Simulation summary

| Compound | System | Functional | Remark | Segregation energy from the film's middle (negative if favorable) [eV per Mg] |
|---|---|---|---|---|
| freestanding Ga2O3 membrane with (100) faces and 6 cation layers, taken from the β polymorph (C2/m) | Miller indices w.r.t. a = 12.2, b = 3.0, c = 5.8 Å, 2 by 1 supercell, clean, 1 V_O and 2 Mg_Ga per 35 Å², dopants in the outermost cation plane | one-shot HSE06 on r2SCAN+rVV10 orbitals and geometries | the same calculation in r2SCAN+rVV10 missed its lab check | -0.291 |
| free-standing α-Al2O3 in the corundum structure (R-3c, (01-12) slab, thickness = 8 cation layers) | indexed on a 4.8 × 4.8 × 13.0 Å cell, 2×2 cell, bare, 2 Mg for Al and 1 O vacancy per 97 Å² cell, dopants in the second cation layer | r2SCAN on r2SCAN+rVV10 geometries | the same calculation in r2SCAN+rVV10 missed its lab check; includes a move of the O vacancy to the surface | -0.954 |
| free-standing slab model of the anatase (I41/amd) TiO2 (101) surface containing 6 cation layers | 2×1 cell, bare, 1 Mg_Ti + 1 V_O per 39 Å² cell, dopants in the second cation layer | r2SCAN on r2SCAN+rVV10 geometries | the same calculation in r2SCAN+rVV10 missed its lab check | -0.091 |
| free-standing (001) slab of polar orthorhombic (Pca21) HfO2 with 6 cation layers | P ∥ c, 1×2 supercell of area 52 Å², 2 OH⁻/H⁺ adsorbate pairs on the +/− polar faces, 1 Mg on Hf sites plus 1 V_O, dopants in the first cation layer at the − face | one-shot HSE06 on r2SCAN+rVV10 orbitals and geometries | the same calculation in r2SCAN+rVV10 missed its lab check; the doped film is only metastable with the dopants in the middle; includes a lasting rearrangement of the host with the dopants in the middle; includes a rearrangement of a face with the dopants in the middle | -0.546 |
| unsupported w-ZnO(0001) film (P6_3mc, 7 cation layers) | 2×2 cell, 2 OH⁻ on the positive face and 2 H⁺ on the negative face, 1 Mg substituting Zn per 36 Å² cell, dopants in the outermost cation layer of the negative face | r2SCAN+rVV10 | this method missed its lab check | -0.006 |